Relaxed structures from a DFT study of SiOCH(CH3)2 adsorbed on Si/Ti-terminated Ti5Si3(0001)

They can include metastable forms and reference structures, such as a clean host or a free molecule. Learned potentials proposed many of the starting structures, and made any amorphous part.

A slab (C3H7OSi37Ti54, net moment 0.4 μB), relaxed in rev-vdW-DF2 with the first 48 atoms held:
102
Lattice="12.894 0 0 -6.447 11.1665 0 0 0 25" pbc="T T F"
Si 6.447 0.807 6
Si 2.525 1.458 6
Si 10.369 1.458 6
Ti 0 1.858 6
Ti 4.838 2.793 6
Ti 8.056 2.793 6
Si 0 4.529 6
Si 3.922 5.18 6
Si 8.972 5.18 6
Ti 6.447 5.58 6
Ti -1.609 6.515 6
Ti 1.609 6.515 6
Si 6.447 8.251 6
Si -2.525 8.902 6
Si 2.525 8.902 6
Ti 0 9.303 6
Ti -4.838 10.237 6
Ti 4.838 10.237 6
Ti 4.298 0 7.276
Ti 8.596 0 7.276
Ti -2.149 3.722 7.276
Ti 2.149 3.722 7.276
Ti -4.298 7.444 7.276
Ti 4.298 7.444 7.276
Ti 1.609 0.929 8.552
Ti 11.285 0.929 8.552
Ti 6.447 1.864 8.552
Si 3.922 2.264 8.552
Si 8.972 2.264 8.552
Si 0 2.915 8.552
Ti 4.838 4.651 8.552
Ti 8.056 4.651 8.552
Ti 0 5.586 8.552
Si -2.525 5.987 8.552
Si 2.525 5.987 8.552
Si 6.447 6.637 8.552
Ti -1.609 8.373 8.552
Ti 1.609 8.373 8.552
Ti 6.447 9.308 8.552
Si -3.922 9.709 8.552
Si 3.922 9.709 8.552
Si 0 10.36 8.552
Ti 4.298 0 9.829
Ti 8.596 0 9.829
Ti -2.149 3.722 9.829
Ti 2.149 3.722 9.829
Ti -4.298 7.444 9.829
Ti 4.298 7.444 9.829
Ti 8.024 2.808 11.043
Ti 6.447 5.55 11.028
Si 6.45 0.763 11.127
Si 2.564 1.48 11.105
Si 10.329 1.48 11.119
Ti -0.001 1.823 11.089
Ti 4.882 2.817 11.068
Si -0.002 4.497 11.087
Si 3.886 5.202 11.095
Si 8.997 5.194 11.116
Ti -1.588 6.531 11.086
Ti 1.574 6.528 11.077
Si 6.445 8.205 11.119
Si -2.557 8.923 11.091
Si 2.538 8.909 11.064
Ti -0.007 9.258 11.068
Ti 4.858 10.249 11.088
Ti -4.868 10.253 11.082
Ti -2.128 3.743 12.538
Ti 2.137 3.729 12.534
Ti -4.274 7.445 12.54
Ti 4.246 7.481 12.529
Ti 2.159 11.107 12.527
Ti 4.305 0.013 12.552
Ti 1.625 0.936 13.474
Ti 11.294 0.922 13.476
Ti 7.892 4.56 13.462
Ti 4.831 4.711 13.504
Ti -0.021 5.565 13.469
Ti -1.649 8.357 13.465
Ti 1.634 8.37 13.46
Ti 6.45 9.339 13.464
Ti 6.514 1.758 13.615
Si 3.95 2.313 13.641
Si 9.001 2.252 13.565
Si 6.435 6.683 13.561
Si -0.004 10.262 13.642
Si 0.004 2.874 13.693
Si -2.524 5.984 13.692
Si 2.473 6.003 13.678
Si -3.948 9.73 13.682
Si 3.966 9.731 13.729
Si 5.849 3.525 15.326
O 6.422 1.946 15.741
H 5.19 0.334 16.142
H 1.164 10.908 16.431
C 5.867 0.986 16.721
C 7.042 0.194 17.256
H 4.245 2.284 17.368
H 7.714 0.845 17.835
C 5.087 1.718 17.796
H 0.234 10.553 17.911
H 5.736 2.412 18.351
H 4.676 0.986 18.507

A slab (C3H7OSi37Ti54, net moment 2.7 μB), relaxed in rev-vdW-DF2 with the first 48 atoms held:
102
Lattice="12.894 0 0 -6.447 11.1665 0 0 0 25" pbc="T T F"
Si 6.447 0.807 6
Si 2.525 1.458 6
Si 10.369 1.458 6
Ti 0 1.858 6
Ti 4.838 2.793 6
Ti 8.056 2.793 6
Si 0 4.529 6
Si 3.922 5.18 6
Si 8.972 5.18 6
Ti 6.447 5.58 6
Ti -1.609 6.515 6
Ti 1.609 6.515 6
Si 6.447 8.251 6
Si -2.525 8.902 6
Si 2.525 8.902 6
Ti 0 9.303 6
Ti -4.838 10.237 6
Ti 4.838 10.237 6
Ti 4.298 0 7.276
Ti 8.596 0 7.276
Ti -2.149 3.722 7.276
Ti 2.149 3.722 7.276
Ti -4.298 7.444 7.276
Ti 4.298 7.444 7.276
Ti 1.609 0.929 8.552
Ti 11.285 0.929 8.552
Ti 6.447 1.864 8.552
Si 3.922 2.264 8.552
Si 8.972 2.264 8.552
Si 0 2.915 8.552
Ti 4.838 4.651 8.552
Ti 8.056 4.651 8.552
Ti 0 5.586 8.552
Si -2.525 5.987 8.552
Si 2.525 5.987 8.552
Si 6.447 6.637 8.552
Ti -1.609 8.373 8.552
Ti 1.609 8.373 8.552
Ti 6.447 9.308 8.552
Si -3.922 9.709 8.552
Si 3.922 9.709 8.552
Si 0 10.36 8.552
Ti 4.298 0 9.829
Ti 8.596 0 9.829
Ti -2.149 3.722 9.829
Ti 2.149 3.722 9.829
Ti -4.298 7.444 9.829
Ti 4.298 7.444 9.829
Ti 0.003 1.823 11.044
Ti 4.864 10.253 11.029
Si 6.446 0.769 11.09
Si 2.561 1.482 11.127
Si 10.344 1.473 11.117
Ti 4.88 2.81 11.068
Ti 8.032 2.804 11.084
Si 0.001 4.484 11.118
Si 3.908 5.189 11.065
Si 9.001 5.194 11.086
Ti 6.453 5.544 11.079
Ti -1.579 6.532 11.089
Ti 1.589 6.527 11.087
Si 6.446 8.21 11.093
Si -2.564 8.925 11.106
Si 2.566 8.923 11.119
Ti 0.002 9.268 11.084
Ti -4.88 10.264 11.066
Ti 8.581 0.018 12.54
Ti 10.718 3.731 12.538
Ti 2.194 3.758 12.527
Ti 4.296 7.382 12.529
Ti 8.593 7.428 12.533
Ti 4.286 0 12.551
Ti 11.443 0.833 13.463
Ti 6.482 1.839 13.465
Ti 8.085 4.642 13.469
Ti 4.828 4.674 13.46
Ti 0.002 5.599 13.476
Ti -1.623 8.383 13.476
Ti 1.581 8.36 13.464
Ti 6.399 9.273 13.503
Ti 1.668 1.038 13.615
Si 4.009 2.309 13.643
Si -0.003 2.946 13.567
Si -3.977 9.707 13.637
Si 3.889 9.676 13.561
Si 8.977 2.265 13.688
Si -2.492 6.01 13.693
Si 2.485 6.013 13.724
Si 6.459 6.582 13.683
Si -0.005 10.326 13.686
Si -5.977 10.745 15.326
O 1.554 0.862 15.742
H 3.569 0.602 16.131
H 2.868 2.99 16.442
C 2.668 0.855 16.717
C 2.766 2.265 17.262
H -4.084 9.962 17.347
H 1.867 2.515 17.846
C -4.014 10.97 17.783
H 3.647 2.353 17.915
H 1.51 0.011 18.346
H -3.171 10.976 18.489

A slab (C3H7OSi37Ti54, net moment 2.6 μB), relaxed in rev-vdW-DF2 with the first 48 atoms held:
102
Lattice="12.894 0 0 -6.447 11.1665 0 0 0 25" pbc="T T F"
Si 6.447 0.807 6
Si 2.525 1.458 6
Si 10.369 1.458 6
Ti 0 1.858 6
Ti 4.838 2.793 6
Ti 8.056 2.793 6
Si 0 4.529 6
Si 3.922 5.18 6
Si 8.972 5.18 6
Ti 6.447 5.58 6
Ti -1.609 6.515 6
Ti 1.609 6.515 6
Si 6.447 8.251 6
Si -2.525 8.902 6
Si 2.525 8.902 6
Ti 0 9.303 6
Ti -4.838 10.237 6
Ti 4.838 10.237 6
Ti 4.298 0 7.276
Ti 8.596 0 7.276
Ti -2.149 3.722 7.276
Ti 2.149 3.722 7.276
Ti -4.298 7.444 7.276
Ti 4.298 7.444 7.276
Ti 1.609 0.929 8.552
Ti 11.285 0.929 8.552
Ti 6.447 1.864 8.552
Si 3.922 2.264 8.552
Si 8.972 2.264 8.552
Si 0 2.915 8.552
Ti 4.838 4.651 8.552
Ti 8.056 4.651 8.552
Ti 0 5.586 8.552
Si -2.525 5.987 8.552
Si 2.525 5.987 8.552
Si 6.447 6.637 8.552
Ti -1.609 8.373 8.552
Ti 1.609 8.373 8.552
Ti 6.447 9.308 8.552
Si -3.922 9.709 8.552
Si 3.922 9.709 8.552
Si 0 10.36 8.552
Ti 4.298 0 9.829
Ti 8.596 0 9.829
Ti -2.149 3.722 9.829
Ti 2.149 3.722 9.829
Ti -4.298 7.444 9.829
Ti 4.298 7.444 9.829
Ti 0 1.831 11.03
Ti -4.873 10.255 11.045
Si 6.445 0.774 11.086
Si 2.55 1.472 11.111
Si 10.332 1.48 11.095
Ti 4.86 2.808 11.085
Ti 8.021 2.805 11.076
Si -0.002 4.484 11.118
Si 3.89 5.199 11.089
Si 8.986 5.186 11.063
Ti 6.441 5.534 11.066
Ti -1.589 6.528 11.09
Ti 1.579 6.53 11.082
Si 6.45 8.208 11.142
Si -2.568 8.925 11.118
Si 2.563 8.923 11.105
Ti -0.003 9.267 11.089
Ti 4.881 10.261 11.069
Ti 4.317 0.022 12.538
Ti 8.58 0.004 12.531
Ti 2.173 3.721 12.54
Ti 10.694 3.759 12.528
Ti 8.608 7.383 12.527
Ti 4.301 7.448 12.551
Ti 1.453 0.849 13.453
Ti 11.3 0.965 13.488
Ti 6.431 1.844 13.468
Ti 4.799 4.634 13.463
Ti 8.08 4.64 13.456
Ti 0.002 5.614 13.465
Ti -1.604 8.366 13.477
Ti 1.62 8.377 13.471
Si -0.013 2.959 13.564
Si 6.444 6.537 13.637
Si -3.899 9.697 13.558
Si 3.943 9.748 13.637
Si 3.925 2.262 13.693
Si 8.929 2.274 13.673
Si -2.482 6.008 13.732
Si 2.496 6.005 13.685
Ti 6.505 9.191 13.653
Si 0.002 10.318 13.694
Si 5.794 10.976 15.374
O 6.448 9.425 15.752
H 4.947 7.207 16.242
H 7.556 7.029 16.336
H 4.163 8.64 16.961
C 6.332 8.678 17.021
C 7.549 7.782 17.138
C 5.007 7.941 17.06
H -4.419 8.37 17.071
H 6.358 9.451 17.808
H 4.907 7.411 18.018
H 7.53 7.261 18.106

A slab (C3H7OSi37Ti54, net moment 0.4 μB), relaxed in rev-vdW-DF2 with the first 48 atoms held:
102
Lattice="12.894 0 0 -6.447 11.1665 0 0 0 25" pbc="T T F"
Si 6.447 0.807 6
Si 2.525 1.458 6
Si 10.369 1.458 6
Ti 0 1.858 6
Ti 4.838 2.793 6
Ti 8.056 2.793 6
Si 0 4.529 6
Si 3.922 5.18 6
Si 8.972 5.18 6
Ti 6.447 5.58 6
Ti -1.609 6.515 6
Ti 1.609 6.515 6
Si 6.447 8.251 6
Si -2.525 8.902 6
Si 2.525 8.902 6
Ti 0 9.303 6
Ti -4.838 10.237 6
Ti 4.838 10.237 6
Ti 4.298 0 7.276
Ti 8.596 0 7.276
Ti -2.149 3.722 7.276
Ti 2.149 3.722 7.276
Ti -4.298 7.444 7.276
Ti 4.298 7.444 7.276
Ti 1.609 0.929 8.552
Ti 11.285 0.929 8.552
Ti 6.447 1.864 8.552
Si 3.922 2.264 8.552
Si 8.972 2.264 8.552
Si 0 2.915 8.552
Ti 4.838 4.651 8.552
Ti 8.056 4.651 8.552
Ti 0 5.586 8.552
Si -2.525 5.987 8.552
Si 2.525 5.987 8.552
Si 6.447 6.637 8.552
Ti -1.609 8.373 8.552
Ti 1.609 8.373 8.552
Ti 6.447 9.308 8.552
Si -3.922 9.709 8.552
Si 3.922 9.709 8.552
Si 0 10.36 8.552
Ti 4.298 0 9.829
Ti 8.596 0 9.829
Ti -2.149 3.722 9.829
Ti 2.149 3.722 9.829
Ti -4.298 7.444 9.829
Ti 4.298 7.444 9.829
Ti 4.861 2.808 11.034
Ti 6.448 5.542 11.043
Si 6.445 0.765 11.097
Si 2.564 1.478 11.117
Si 10.329 1.481 11.108
Ti 0.001 1.825 11.083
Ti 8.013 2.818 11.062
Si 0 4.493 11.089
Si 3.895 5.195 11.114
Si 9.007 5.202 11.127
Ti -1.569 6.533 11.075
Ti 1.584 6.526 11.083
Si 6.449 8.202 11.119
Si -2.54 8.912 11.067
Si 2.553 8.915 11.084
Ti 0.005 9.267 11.079
Ti -4.859 10.248 11.087
Ti 4.868 10.252 11.089
Ti -2.152 3.73 12.549
Ti 2.137 3.739 12.541
Ti -4.25 7.476 12.529
Ti 4.268 7.452 12.537
Ti -2.152 11.108 12.53
Ti 2.15 11.142 12.53
Ti 1.584 0.916 13.464
Ti 11.278 0.933 13.47
Ti 6.412 1.86 13.498
Ti 4.98 4.559 13.459
Ti 0.032 5.559 13.466
Ti -1.619 8.4 13.462
Ti 1.634 8.367 13.467
Ti 6.45 9.316 13.478
Si 3.894 2.233 13.57
Si 8.933 2.255 13.62
Ti 8.116 4.747 13.617
Si 6.443 6.664 13.556
Si -0.003 2.879 13.687
Si -2.438 6.032 13.662
Si 2.526 5.988 13.688
Si -3.962 9.734 13.722
Si 3.958 9.731 13.698
Si 0.011 10.314 13.68
Si 6.972 3.262 15.381
O 8.017 4.612 15.69
H 10.444 3.573 16.221
H 9.424 5.816 16.521
C 8.869 4.921 16.848
C 9.831 3.779 17.11
H 9.285 2.863 17.387
H 7.275 6.07 17.755
H 10.502 4.044 17.942
C 7.968 5.26 18.02
H 7.385 4.379 18.33
H 8.576 5.586 18.876

A slab (C3H7OSi37Ti54, net moment 2.7 μB), relaxed in rev-vdW-DF2 with the first 48 atoms held:
102
Lattice="12.894 0 0 -6.447 11.1665 0 0 0 25" pbc="T T F"
Si 6.447 0.807 6
Si 2.525 1.458 6
Si 10.369 1.458 6
Ti 0 1.858 6
Ti 4.838 2.793 6
Ti 8.056 2.793 6
Si 0 4.529 6
Si 3.922 5.18 6
Si 8.972 5.18 6
Ti 6.447 5.58 6
Ti -1.609 6.515 6
Ti 1.609 6.515 6
Si 6.447 8.251 6
Si -2.525 8.902 6
Si 2.525 8.902 6
Ti 0 9.303 6
Ti -4.838 10.237 6
Ti 4.838 10.237 6
Ti 4.298 0 7.276
Ti 8.596 0 7.276
Ti -2.149 3.722 7.276
Ti 2.149 3.722 7.276
Ti -4.298 7.444 7.276
Ti 4.298 7.444 7.276
Ti 1.609 0.929 8.552
Ti 11.285 0.929 8.552
Ti 6.447 1.864 8.552
Si 3.922 2.264 8.552
Si 8.972 2.264 8.552
Si 0 2.915 8.552
Ti 4.838 4.651 8.552
Ti 8.056 4.651 8.552
Ti 0 5.586 8.552
Si -2.525 5.987 8.552
Si 2.525 5.987 8.552
Si 6.447 6.637 8.552
Ti -1.609 8.373 8.552
Ti 1.609 8.373 8.552
Ti 6.447 9.308 8.552
Si -3.922 9.709 8.552
Si 3.922 9.709 8.552
Si 0 10.36 8.552
Ti 4.298 0 9.829
Ti 8.596 0 9.829
Ti -2.149 3.722 9.829
Ti 2.149 3.722 9.829
Ti -4.298 7.444 9.829
Ti 4.298 7.444 9.829
Ti 0 1.831 11.034
Ti -4.872 10.256 11.042
Si 6.444 0.776 11.084
Si 2.55 1.473 11.113
Si 10.333 1.481 11.098
Ti 4.86 2.809 11.085
Ti 8.021 2.807 11.077
Si -0.002 4.485 11.117
Si 3.89 5.199 11.09
Si 8.987 5.187 11.067
Ti 6.441 5.537 11.075
Ti -1.589 6.529 11.089
Ti 1.58 6.531 11.081
Si 6.449 8.21 11.127
Si -2.569 8.926 11.119
Si 2.564 8.925 11.107
Ti -0.003 9.269 11.089
Ti 4.881 10.263 11.063
Ti 4.319 0.024 12.537
Ti 8.574 0.009 12.53
Ti 2.17 3.721 12.541
Ti 10.696 3.757 12.53
Ti 4.307 7.446 12.548
Ti 8.601 7.386 12.529
Ti 1.456 0.85 13.46
Ti 11.297 0.963 13.499
Ti 6.43 1.847 13.467
Ti 4.798 4.638 13.466
Ti 8.082 4.645 13.462
Ti 0.002 5.614 13.464
Ti -1.604 8.367 13.478
Ti 1.615 8.376 13.469
Si -0.013 2.956 13.57
Ti 6.501 9.209 13.617
Si -3.897 9.698 13.555
Si 3.934 9.748 13.622
Si 3.924 2.264 13.692
Si 8.928 2.277 13.676
Si -2.483 6.009 13.726
Si 2.496 6.006 13.683
Si 6.443 6.541 13.66
Si 0.001 10.319 13.697
Si 5.786 10.942 15.381
O 6.431 9.361 15.691
H 4.302 7.791 16.206
H 6.752 7.535 16.518
C 6.259 8.465 16.846
C 4.786 8.212 17.1
H 4.27 9.144 17.38
H -4.842 9.256 17.766
H 4.672 7.494 17.926
C 7.001 9.066 18.024
H 6.534 10.014 18.335
H 6.97 8.373 18.877
